Simulation summary

low-cristobalite SiO2 (101) facet terminated by single silanols at 4.9/nm², V atom (in C4H13N2OV; bonded to 2 N and O, and to O of the surface) of the adsorbed product of the step O-V(NMe2)3* + H2O → O-V(NMe2)2(OH)* + HNMe2 (earlier: V(NMe2)4 binds at O-H and loses NMe2 as HNMe2), coverage 0.61 per nm²; HSE06 ΔSCF on r2SCAN+rVV10 geometries (remark: not checked against measurements; the product may have lower forms; less sure, as electrons probably drifted into a level that the hole pulls down; about the mean of a spin-split line; less sure for a transition metal in a compound); V 2p3/2 core-electron binding energy shift (ΔCEBE) from V attached to O and 3 Cl in gaseous VOCl3: -4.06 eV